Calculated properties

When an O atom (neighbours Ga at 1.77 Å (which has 4 O), Zn at 1.91 Å (4 O), Zn at 1.94 Å (5 O)) in low-density amorphous InGaZnO₄ (5.53 g/cm³) (defect-free quenched configuration #2, spectral broadening 1 eV, measured ZnO peak used as the energy calibration standard) is calculated with LAK with a full core hole on r²SCAN geometries (remark: not checked against measurements; a learned potential made the glass), the absolute height of the 1st of 2 peaks in the oxygen K-edge absorption spectrum is 1.18 Mb and the cross section at the 2nd of 2 maxima in the O K-edge NEXAFS is 0.99 Mb.